Task: estimate the HSE result for BaSrGe4P4 [P2/m, #10] (remark: doubtful: it includes the strain energy of another functional's geometry).
Answer: formation energy -0.40 eV/atom

Task: estimate the HSE result for RbBaHgBi [F-43m, #216] (on the lattice of KBaHgBi).
Answer: calculated VBM–CBM gap 1.02 eV

Q: What does CHGNet 0.3.0 (machine-learned potential) give for FeNi2Te4 [C2/m, #12] (+3% biaxial strain in the (001) plane)?
A: The lowest zone-center optical phonon frequency (negative if imaginary) is 36.94 cm^-1.

Q: What does GGA-PBEsol give for Co2NiAl2 [R3m, #160]?
A: The mean atomic volume is 11.4 Å³ per atom.

Task: estimate the rVV10 result for NbVO5 [Pmn21].
Answer: polycrystalline transverse sound velocity 3.270 km/s and elastic Debye temperature θ_D 459.6 K

Q: What does PET-OMat-S (machine-learned potential) give for Zr5Ga [Cmmm, #65] (remark: without LO-TO splitting)?
A: The ω_max(Γ) is 186 cm^-1.

Task: estimate the optB86b-vdW result for Ta4Pt3 [P6/mmm, #191].
Answer: mean atomic volume 16.8 Å³ per atom

Q: What does HSE give for HfAuGa [F-43m, #216]?
A: The calculated VBM–CBM gap is 0.85 eV.

Q: What does AM05 give for Ti2WIn [P4/mmm] (remark: without LO-TO splitting)?
A: The ω_max(Γ) is 286 cm^-1.

Q: What does GGA-PBEsol give for Au [R-3m] (remark: doubtful)?
A: The mean magnitude of the group velocity on the Fermi surface is 12.56 10⁵ m/s.

Task: estimate the PET-MAD-S 1.6 (machine-learned potential) result for Cu2Ga2STe3 [C2].
Answer: elastic Debye temperature θ_D 247.3 K

Q: What does r²SCAN give for γ-TeO2?
A: The total (electronic + ionic) dielectric constant is 15.2.
Experiment gives TeO2 (paratellurite, P41212) a static permittivity of 23.44 (single crystal, 300 K).

Task: estimate the DFT-LDA result for Ta3W6Ti2Nb [Immm, #71].
Answer: N(E) within ~0.4 eV of E_F 0.957 states/eV per atom

Task: estimate the MACE-MPA-0 (machine-learned potential) result for NbMo2Cu [P4/mmm].
Answer: mean atomic volume 15.3 Å³ per atom

Task: estimate the r²SCAN result for VTa2B2 [P4/mbm, #127].
Answer: formation energy -0.82 eV/atom

Q: What does r²SCAN give for PtSi [Pm-3m, #221] (on the lattice of RuSi)?
A: The N(E) within ~0.2 eV of E_F is 0.237 states/eV per atom and the mean magnitude of the group velocity on the Fermi surface is 11.85 10⁵ m/s.